cubic iridium (Ir) (#225), Ta_Ir at the (111) intrinsic stacking fault; DFT-r2SCAN (remark: this method missed its lab check); change in the fault energy per 1% of sites (estimated for a dilute random solution): -26.4 mJ/m²